DFT results

We ran r2SCAN meta-GGA on the lanthanum yttrium silver oxide LaYAg$_2$O$_2$ (space group Imma) and found that its average bond length from Y to its 4 closest atoms is 2.222 Å.

When Cu$_2$LiNa$_2$FrP$_2$ (space group C2/m) is calculated with PET-MAD-S 1.6 (machine-learned potential), the B$_0$ is 26 GPa.